{"formula": "Nb5W2", "sg": "R-3m", "xc": "r2SCAN", "density [g/cm³]": 11.41, "mean distance to the nearest neighbour [Å]": 2.768, "lattice constant a [Å]": 4.614, "lattice constant c [Å]": 19.71, "mean distance from the W site to its 8 nearest neighbours [Å]": 2.801}
{"formula": "Na2CuSiS2Se2", "sg": "Fmm2", "xc": "r2SCAN", "density [g/cm³]": 3.164, "mean distance to the nearest neighbour [Å]": 2.329, "lattice constant a [Å]": 7.259, "lattice constant b [Å]": 7.790, "lattice constant c [Å]": 13.35, "mean distance from the Cu site to its 4 nearest neighbours [Å]": 2.359}
{"formula": "yttrium indium oxide (YInO3)", "sg": "R3c", "xc": "HSE06", "density [g/cm³]": 6.178, "mean distance to the nearest neighbour [Å]": 2.150, "lattice constant a [Å]": 5.630, "lattice constant c [Å]": 14.79, "mean distance from In to its 6 nearest neighbours [Å]": 2.197, "mean distance from Y to its 6 nearest neighbours [Å]": 2.283}
{"formula": "TiSSe", "sg": "R-3m", "xc": "r2SCAN+D3(BJ)", "density [g/cm³]": 4.242, "mean distance to the nearest neighbour [Å]": 2.455, "lattice constant a [Å]": 3.462, "lattice constant c [Å]": 35.95, "mean distance from the Ti site to its 6 nearest neighbours [Å]": 2.481}
{"formula": "Zn6S2Te3Se", "sg": "Cm", "xc": "PBEsol", "density [g/cm³]": 5.296, "mean distance to the nearest neighbour [Å]": 2.438, "lattice constant a [Å]": 21.16, "lattice constant b [Å]": 4.088, "lattice constant c [Å]": 7.055, "β of the conventional cell [°]": 109.4}
{"formula": "cubic Cs2NaAlF6", "sg": "Fm-3m", "case": "-2% biaxial strain in the (001) plane", "xc": "HSE06", "density [g/cm³]": 4.413, "mean distance to the nearest neighbour [Å]": 2.132, "shortest distance from Al to its first shell of neighbours [Å]": 1.832, "longest distance from Al to its first shell of neighbours [Å]": 1.836, "strain normal to the (001) plane [%]": 3.338}
{"formula": "La2CuAu", "sg": "Amm2", "xc": "r2SCAN", "density [g/cm³]": 8.407, "mean distance to the nearest neighbour [Å]": 3.025, "lattice constant a [Å]": 4.708, "lattice constant b [Å]": 3.963, "lattice constant c [Å]": 11.40, "mean distance from the Cu site to its 9 nearest neighbours [Å]": 3.110}
{"formula": "Zn2HgO3", "sg": "R-3m", "xc": "r2SCAN", "density [g/cm³]": 8.733, "mean distance to the nearest neighbour [Å]": 2.054, "lattice constant a [Å]": 3.132, "lattice constant c [Å]": 25.47, "mean distance from the Zn site to its 6 nearest neighbours [Å]": 2.132}
{"formula": "Zn2Si2SbAs3", "sg": "C2", "xc": "r2SCAN", "density [g/cm³]": 4.840, "mean distance to the nearest neighbour [Å]": 2.415, "lattice constant a [Å]": 12.50, "lattice constant b [Å]": 5.710, "lattice constant c [Å]": 5.738, "β of the conventional cell [°]": 116.7}
{"formula": "Rb2SiGeH6", "sg": "Pm", "xc": "HSE06", "density [g/cm³]": 2.407, "mean distance to the nearest neighbour [Å]": 1.860, "lattice constant a [Å]": 4.995, "lattice constant c [Å]": 7.241, "β of the conventional cell [°]": 109.5, "mean distance from Si to its 3 nearest neighbours [Å]": 1.540}
{"formula": "KInO2", "sg": "R3m", "xc": "r2SCAN", "density [g/cm³]": 5.271, "mean distance to the nearest neighbour [Å]": 2.341, "lattice constant a [Å]": 3.296, "lattice constant c [Å]": 18.68, "mean distance from the In site to its 6 nearest neighbours [Å]": 2.226}
{"formula": "Hf2NiSn3", "sg": "R-3m", "xc": "r2SCAN", "density [g/cm³]": 10.78, "mean distance to the nearest neighbour [Å]": 2.761, "lattice constant a [Å]": 5.817, "lattice constant c [Å]": 12.18, "mean distance from the Sn site to its 6 nearest neighbours [Å]": 2.817}
{"formula": "AlIr2Sn2", "sg": "P-3m1", "xc": "r2SCAN", "density [g/cm³]": 11.89, "mean distance to the nearest neighbour [Å]": 2.681, "lattice constant a [Å]": 4.352, "lattice constant c [Å]": 5.525, "mean distance from the Al site to its 6 nearest neighbours [Å]": 2.659}
{"formula": "Sn2Si2CGe3", "sg": "Amm2", "xc": "r2SCAN", "density [g/cm³]": 4.972, "mean distance to the nearest neighbour [Å]": 2.293, "lattice constant a [Å]": 3.901, "lattice constant b [Å]": 7.935, "lattice constant c [Å]": 11.30, "mean distance from Si to its nearest neighbour [Å]": 2.334}
{"formula": "Ta4MoPd", "sg": "P4/mmm", "xc": "r2SCAN", "density [g/cm³]": 15.01, "mean distance to the nearest neighbour [Å]": 2.796, "lattice constant a [Å]": 3.242, "lattice constant c [Å]": 9.748, "mean distance from the Ta site to its 14 nearest neighbours [Å]": 2.998}
{"formula": "Rb2MgCl4", "sg": "I4/mmm", "xc": "r2SCAN", "density [g/cm³]": 2.767, "mean distance to the nearest neighbour [Å]": 2.726, "lattice constant a [Å]": 4.994, "lattice constant c [Å]": 16.22, "mean distance from the Mg site to its 6 nearest neighbours [Å]": 2.501}